Computed values

Within r2SCAN with HSE06 band edges, Si on Ga's site in inverse spinel MgGa2O4 (space group Imma) (site 4e at 0 0.25 0.63) is found to have a transition level above valence band (+1/0) of 4.51 eV and a transition level below conduction band (+1/0) of 0.04 eV.